Simulation summary

formula & space group & method & remark & energy of mixing from KAlSTe and KAlSeTe in the I212121 structure [meV/atom] \\
\hline
K2Al2SeSTe2 & C2 & HSE06 & doubtful: the cell and its end members may not have kept one structure & -1.254 \\